Simulation summary

Crystal	Case	Functional	Remark	Molecular adsorption energy (negative if bound) [eV]
a-SiO₂ with a surface OH coverage of 4.1 per nm²	MoF6 adsorbed on a full inhibitor layer of acetic acid (bound by AcOH + OH* → C2H3O2* + H2O; 3.4 per nm²), 1.45 nm² periodic slab model	HSE06-D3(BJ)//r²SCAN+rVV10	not checked against measurements; one patch of a glass that a learned potential made; the slab has a lower form	-0.36
Ru(0001) (clean surface)	tetrakis(dimethylamido)hafnium adsorbed on a full inhibitor layer of 1,2,4-triazole (bound by triazole → C2H3N3*; 3.8 per nm²), 1.57 nm² periodic slab model	rev-vdW-DF2//r²SCAN+rVV10	not checked against measurements	-0.76
amorphous Si3N4 with 4.3 NH2 and 4.3 NH per nm²	diethyl disulfide adsorbed, 1.16 nm² cell	optB88-vdW//r²SCAN+rVV10	not checked against measurements; one patch of a glass that a learned potential made; the slab has a lower form	-0.87
bare W(110)	HfCl4 adsorbed on a full inhibitor layer of methanesulfonic acid (bound by MeSO3H → CH3SO3* + ½ H2; 6.1 per nm²), 1.48 nm² cell	optB88-vdW//r²SCAN+rVV10	not checked against measurements	-1.13